At the r2SCAN level, Co5Pd8S14 (C222) shows a bulk modulus B of 72 GPa.
At the r2SCAN+U+rVV10 level, CuPdO₂ (Pmna) shows a mean atomic volume of 11.5 A^3/atom.
At the r2SCAN level, Er₂Re₄Mn₃B₆ (R3̄m) shows a crystal density of 11.77 g/cc, an energy relative to competing phases of 31 meV atom⁻¹ and a DOS at EF of 0.43 per eV per atom.
At the r2SCAN level, aluminum orthoborate (I4̄m2) shows a calculated smallest valence-to-conduction band separation at the same k-point of 6.86 eV.
According to r2SCAN, V₆Ni₅Cu₄ (P4₂/mnm) has a mean atomic volume of 11.9 A^3/atom.
According to r2SCAN+U, NiGaO₃ (Ibca) has a maximum magnetic moment on an individual atom of 1.07 μ_B, a μ_0M_s of 0.24 T and an energy by which FM order is favored over the best competing order of 8 meV per magnetic atom.
According to PBEsol, the (010) surface plane of Zr₉CoPd₉Pb₈Bi (Imm2) has a γ_surf of 1.37 J/m².
At the a photovoltaic cell's simulation (drift-diffusion, with HSE06's gap and AMSET on r2SCAN's bands) level, MgSnAsP (I2₁2₁2₁) (light: sun, lifetime: 1, gap: HSE06, bands: semilocal) shows a power conversion efficiency (PCE) under sunlight of 18.1 %, an open-circuit voltage under solar illumination of 1.02 V, a short-circuit current per unit incident power under solar illumination of 216 mA/W and a fill factor under solar illumination of 82 %.
According to PBEsol+DMFT at 600 K with a fixed double counting, Ni2Pd6B (Pmmm) (double counting: fixed, bands: pbesol, kelvin: 600) has a magnetic-ion share of the DMFT DOS at the gap edge where that share is smaller (0 if gapless or if a wide band sets the gap) of 0.00 %.
At the r2SCAN+rVV10 level, Nb2SeS2 (P21/c) shows a ΔEf of -1.25 eV atom⁻¹.
At the r2SCAN+rVV10 level, InGaGe₂Te (C222₁) shows a mean atomic volume of 27.7 A^3/atom.
At the r2SCAN+rVV10 level, BiScIrO6 (P21/c) shows a crystal density of 7.95 g/cc, an energy relative to competing phases of 34 meV atom⁻¹ and an atomization energy per atom of 5.29 eV atom⁻¹.
At the r2SCAN+U level, Ni₂IrO₄ (Immm) shows a crystal density of 8.26 g/cc and an energy relative to competing phases of 154 meV atom⁻¹.
At the r2SCAN+rVV10 level, Ir₂OS₃ (Pnma) shows a mean atomic volume of 15.1 A^3/atom.
According to r2SCAN+rVV10, Cd9Br16 (R-3) has a ΔEf of -0.87 eV atom⁻¹.
According to r2SCAN, Hf₂Ni₉Ge (P4/mmm) has a crystal density of 10.99 g/cc, an energy relative to competing phases of 19 meV atom⁻¹, an atomization energy per atom of 5.27 eV atom⁻¹ and a DOS at EF of 0.15 per eV per atom.
According to r2SCAN, Nb5Fe3 (Im-3m) has a maximum magnetic moment on an individual atom of 2.22 μ_B, a μ_0M_s of 0.35 T, an absolute spin polarisation at the Fermi level of 25 % and an energy by which FM order is favored over the best competing order of 23 meV per magnetic atom.
At the HSE06 level, Ba₂CuSe₃ (P4/nmm) shows a crystal density of 5.40 g/cc.
According to HSE06, NiCoMnMo₄B₇N₇Se₂S₆Cl₆ (P3̄) has a calculated electronic band gap of 1.68 eV.
According to r2SCAN, CrMn₂SiC (Cmcm) has a ΔEf of -0.15 eV atom⁻¹.
According to r2SCAN, Y₃InN₄ (Pmn2₁) has a mean atomic volume of 14.9 A^3/atom.
At the r2SCAN+U level, MnAlO₂(BO₃) (P2₁/c) shows a calculated electronic band gap of 1.61 eV.
At the r2SCAN+rVV10 level, InGaSe (R3̄m) shows a magnetic moment of 0.00 μ_B/atom.
At the r2SCAN level, strontium magnesium fluoride (Cmc2₁) shows a crystal density of 3.92 g/cc, an energy relative to competing phases of 18 meV atom⁻¹ and an atomization energy per atom of 5.19 eV atom⁻¹. In the lab, SrMgF4 (Cmcm) shows a density of 3.9 g/cm³ (X-ray density, X-ray powder diffraction).